Computed values

Compound; Space group; Case; Theory; κ_L [W/m·K]; Isotopically pure lattice thermal conductivity [W/m·K]; Phonon thermal conductivity for a grain size of 100 nm [W/m·K]; Lattice thermal diffusivity [mm²/s]; Volumetric heat capacity at constant volume [MJ/(m³ K)]; Heat-capacity-weighted anharmonic phonon linewidth as a percentage of frequency
ScRhF6; R-3; temp. 300 K; DFT (r2SCAN); 8.4; 8.4; 6.4; 3.3; 2.56; 2.2